{"compound": "monoclinic Au3CuIn", "space_group": "P2_1/c, no. 14", "method": "PET-MAD-S 1.6 (machine-learned potential)", "Hill shear modulus [GPa]": 11.36, "VRH-averaged elastic modulus E [GPa]": 32.88, "polycrystalline Poisson's ratio ν (Hill average)": 0.448, "polycrystalline P-wave velocity [km/s]": 2.847, "polycrystalline transverse sound velocity [km/s]": 0.878, "Debye characteristic temperature from elastic data [K]": 115.0}
{"compound": "CaMg2CdTe3Se", "space_group": "Immm", "method": "r²SCAN", "Hill shear modulus [GPa]": 29.11, "VRH-averaged elastic modulus E [GPa]": 73.21, "polycrystalline Poisson's ratio ν (Hill average)": 0.258, "polycrystalline P-wave velocity [km/s]": 4.194, "polycrystalline transverse sound velocity [km/s]": 2.396, "Debye characteristic temperature from elastic data [K]": 263.8}
{"compound": "monoclinic Y3Zn2Ga", "space_group": "C2/m, no. 12", "method": "SevenNet-l3i5 (machine-learned potential)", "Hill shear modulus [GPa]": 22.80, "VRH-averaged elastic modulus E [GPa]": 61.06, "c11 [GPa]": 97.82, "c12 [GPa]": 48.08, "c13 [GPa]": 43.47, "c33 [GPa]": 104.4}
{"compound": "monoclinic Cu3Ag4AuAl", "space_group": "Cm, no. 8", "method": "EAM (force field)", "Hill shear modulus [GPa]": 36.53, "VRH-averaged elastic modulus E [GPa]": 99.98, "largest normal-mode wavenumber at the simulation cell's Brillouin-zone center [cm⁻¹]": 249.1, "mixing energy relative to Ag4Au4Al and Cu4Ag4Al in the Cm structure [meV atom⁻¹]": -21.48, "polycrystalline Poisson's ratio ν (Hill average)": 0.368, "polycrystalline P-wave velocity [km/s]": 4.170}
{"compound": "trigonal MgBeZn2Te4", "space_group": "P3m1, no. 156", "method": "MACE-MPA-0 (machine-learned potential)", "Hill shear modulus [GPa]": 19.73, "VRH-averaged elastic modulus E [GPa]": 51.84, "c11 [GPa]": 73.33, "c12 [GPa]": 35.43, "c13 [GPa]": 26.18, "c33 [GPa]": 96.11}
{"compound": "monoclinic Mg2Hg2Te3Se", "space_group": "Pm, no. 6", "method": "PET-OMAD-S (machine-learned potential)", "Hill shear modulus [GPa]": 10.26, "VRH-averaged elastic modulus E [GPa]": 28.26, "largest normal-mode wavenumber at the simulation cell's Brillouin-zone center [cm⁻¹]": 270.8, "mixing energy relative to MgHgTe2 and MgHgSe2 in the Pmn21 structure [meV atom⁻¹]": -11.77, "polycrystalline Poisson's ratio ν (Hill average)": 0.377, "polycrystalline P-wave velocity [km/s]": 2.970}
{"compound": "tetragonal MgAg2TiS4", "space_group": "I-4, no. 82", "method": "PET-OMAD-S (machine-learned potential)", "Hill shear modulus [GPa]": 14.24, "VRH-averaged elastic modulus E [GPa]": 39.74, "c11 [GPa]": 77.09, "c12 [GPa]": 57.18, "c13 [GPa]": 56.52, "c33 [GPa]": 75.95}
{"compound": "hexagonal Al3As2Sb", "space_group": "P6_3mc, no. 186", "method": "MACE-MPA-0+D3(BJ) (machine-learned potential)", "Hill shear modulus [GPa]": 31.30, "VRH-averaged elastic modulus E [GPa]": 82.85, "c11 [GPa]": 116.8, "c12 [GPa]": 57.84, "c13 [GPa]": 52.51, "c33 [GPa]": 147.7}